| Crystal | System | Functional | Remark | SAM thickness (uncoated surface's top atom to molecules' top atom, H atoms excluded) [Å] |
|---|---|---|---|---|
| bare anatase TiO2(101) slab | ordered monolayer of the carboxylic acid C13H26O2 (R-COOH → RCOO* + H*, R = dodecyl, H* on a surface anion), grafting density 5.17 molecules/nm², 2 per simulation cell | rev-vdW-DF2 | this kind of calculation missed its lab check | 16.6 |
| hydrogen-terminated silicon (111) surface with a single hydrogen atom on every outermost silicon atom | ordered monolayer of the alkyne C8H6 (Si-H* + R-C≡CH → Si-CH=CHR*, R = phenyl), grafting density 3.13 molecules/nm², 2 per simulation cell | rev-vdW-DF2 | this kind of calculation missed its lab check | 7.0 |
| bare monoclinic HfO2(001) | ordered monolayer of the carboxylic acid C3H6O2 (R-COOH → RCOO* + H*, R = ethyl, H* on a surface anion), 3.79 molecules per nm², 1 per cell | rev-vdW-DF2 | this kind of calculation missed its lab check; includes a rearrangement of the surface | 3.1 |
| (111) face of bare platinum | ordered monolayer of the thiol C12H10S (R-SH → RS* + ½ H2, R = biphenyl-4-yl), grafting density 5 molecules/nm², 2 per simulation cell | rev-vdW-DF2 | this kind of calculation missed its lab check | 10.2 |
| bare monoclinic ZrO2(-111) | ordered monolayer of the amine C18H39N (R-NH2 → RNH2*, R = octadecyl), 2.25 molecules per nm², 1 per cell | rev-vdW-DF2 | this kind of calculation missed its lab check | 10.5 |
| α-quartz SiO2(0001) with 9.7 geminal silanols per nm² | ordered monolayer of the aminosilane C10H17NSi (O-H* + R-SiMe2(NMe2) → O-SiMe2R* + HNMe2, R = phenyl), 3.25 molecules per nm², 2 per cell | rev-vdW-DF2 | this kind of calculation missed its lab check; includes a rearrangement of the surface | 5.9 |
| bare α-Al2O3(0001) | ordered monolayer of the thiol C8H18S (R-SH → RS* + H*, R = octyl, H* on a surface anion), 2.56 molecules per nm², 1 per cell | rev-vdW-DF2 | this kind of calculation missed its lab check | 6.6 |
| bare Cu(100) | ordered monolayer of the carboxylic acid C13H26O2 (R-COOH → RCOO* + ½ H2, R = dodecyl), 3.94 molecules per nm², 1 per cell | rev-vdW-DF2 | this kind of calculation missed its lab check | 12.6 |